Simulation summary

Al$_{2}$CoRu in Pmm2, No. 25, neutral Ru monovacancy (next to 8 Al), supercell size: 24 atoms, reference: pure elements by MS-PBEl (remark: doubtful: it includes the strain energy of another functional's geometry) => formation energy E$_{f}$ 1.74 eV